Calculated properties

Within r2SCAN, the (100) surface of Ba6CaMg in I4/mmm (12.7 Å film) is found to have an E_surf of 0.3 J/m².